Computed values

| Compound | System | Functional | Remark | Result |
|---|---|---|---|---|
| monolayer PtSe2 on a polar monolayer of α-In2Se3-type Al2Se3 | 1×1 on 1×1 cells, the polar layer strained to fit, the polar layer's dipole away from PtSe2, which lies on its sixfold side | optB86b-vdW | not checked against measurements | valence-band offset ΔEv (PtSe2 minus polar layer) 0.895 eV; PtSe2 VB edge position relative to E_vac below the polar layer -3.834 eV; CBO (PtSe2 CBM minus polar-layer CBM) 0.603 eV; conduction band minimum of PtSe2 relative to the vacuum level below the polar layer -2.508 eV |
| bilayer heterojunction with a SnSe2 top layer and a polar CuBiP2Se6 bottom layer | √3×√3 on 1×1 cells, rotated by 30°, the polar layer strained to fit, the polar layer's dipole towards SnSe2, which lies on its side with the Cu | HSE06 on r2SCAN+rVV10 geometries | not checked against measurements | valence-band offset ΔEv (SnSe2 minus polar layer) -0.376 eV; SnSe2 VB edge position relative to E_vac below the polar layer -6.706 eV; conduction band minimum of SnSe2 relative to the vacuum level below the polar layer -5.224 eV |